Calculated properties

amorphous ternary oxide containing gallium and zinc in a mole ratio of 5 to 1, O atom (bonded to 3 Ga; 2.61 Å from the defect) at interstitial H (charge -1; as H on metal; nearest metals Ga at 1.6 Å, Ga at 1.7 Å, Ga at 2.8 Å, Ga at 3.0 Å and Ga at 3.1 Å) by HSE06 on r2SCAN geometries (remark: such values missed their lab check; a learned potential made the glass; usually not the lowest form at this charge) => quadrupole coupling C_Q of ¹⁷O 5.83 MHz
non-crystalline In–Ga–Zn oxide with [In]:[Ga]:[Zn] = 5:1:3, O atom (neighbours Zn at 1.93 Å (which has 4 O), Zn at 1.98 Å (4 O), Zn at 2.00 Å (4 O), In at 2.35 Å (5 O); 3.05 Å from the defect) at an O vacancy holding one H (charge +1; as H on metal; the missing O was bonded to 3 In and 1 Zn; nearest metals Zn at 1.9 Å, In at 2.1 Å, In at 2.2 Å, In at 2.8 Å and Zn at 3.0 Å) by HSE06 ΔSCF on r2SCAN geometries (remark: not checked against measurements; a learned potential made the glass; without the cell's charged background, about 0.2 eV higher per unit of positive charge) => core-level O 1s binding-energy shift (relative to its element's mean in the defect-free film) -0.37 eV
wurtzite gallium mononitride (space group P6_3mc), Ca_Ga-Mg_Ga complex, charge 0, spin 1, about C1 symmetry, nucleus: Ga with 4 N at 1.93 to 1.95 Å, 5.38 Å from the atom with the most spin by HSE06 => quadrupole coupling eQVzz/h of ⁶⁹Ga 21.2 MHz, field-gradient asymmetry η 0.19, net spin on the atom (in its Voronoi cell) -0.008 electrons, net s spin on the atom (in its PAW sphere) -0.006 electrons, net p spin on the atom (in its PAW sphere) -0.012 electrons, net d spin on the atom (in its PAW sphere) 0.009 electrons
a-SiO2 with 1.4 free OH/nm², ligand transfer O* + COF2 → O-COF* + F*, which hands F to a top Si atom (originally bonded to 4 O), surface unit cell of 1.45 nm² by r2SCAN+rVV10 (remark: one patch of a glass that a learned potential made; the site is in a strained three-membered ring; the surface is metastable, as it has a lower form) => F-Si distance at the transition state (a bond that the reaction forms) 2.05 Å, C-O distance at the transition state (a bond that the reaction forms) 1.63 Å, C-F distance at the transition state (a bond that the reaction breaks) 1.58 Å, lower bound on the transition state's imaginary frequency 293 cm-1